r²SCAN gives CeGdS3 in Pnma an electron density of states mass of 0.38 m_e, an effective density of conduction states at 300 K of 5.9e+18 per cm³, a distance to the next conduction band of its spin of 0.24 eV, a distance to the conduction bottom of the other spin of 0.06 eV, a hole mass of 21 m_e and a hole density of states mass of 9.0 m_e.
r2SCAN+U predicts that Ba7Ca2Mn3Cr2O20 in C2/m has an electron density of states mass of 6.9 m_e, an effective density of conduction states at 300 K of 4.6e+20 per cm³, a distance to the next conduction band of its spin of 0.04 eV, a hole mass of 14 m_e, a hole density of states mass of 7.9 m_e and an effective density of valence states at 300 K of 5.5e+20 per cm³.